Simulation summary

formula  case  method  remark  result
Al$_2$O$_3$/GaN(0001) with Ga_Al near the interface  depth 4.8 Å in a-Al$_2$O$_3$ from interface 1 with the Ga face (0001) of GaN, site with 4 O neighbours  TASK  one site in one model; one charge is only metastable; the same calculation in HSE06 missed its lab check  defect transition level (0/-1) above E$_V$ of GaN 3.35 eV; defect transition level (0/-2) above E$_V$ of GaN 3.15 eV
Ga_Si near the SiO$_2$/GaN polar-face interfaces  depth 5.7 Å in a-SiO$_2$ from interface 2 with the N face (000$\bar{1}$) of GaN, site with 4 O neighbours  r²SCAN  one site in one model; the same calculation in HSE06 missed its lab check  defect transition level (0/-1) above E$_V$ of GaN 0.19 eV